Computed values

## aluminium monotelluride [No. 166], +0.75% biaxial strain in the (0001) plane
HSE06+D3(BJ) results
calculated VBM–CBM gap: 1.58 eV

## YNiGa<sub>2</sub> [No. 166], on the lattice of YNiSi2
LDA results
N(E) within ~0.2 eV of E<sub>F</sub>: 0.458 states/eV per atom
avg. Fermi velocity v<sub>F</sub>: 5.129 10⁵ m/s